Calculated properties

DFT (r2SCAN) gives tetragonal Zr3Sc3Ru2Rh4 [I4/mmm, #139] a formation energy per atom of -0.91 eV atom⁻¹.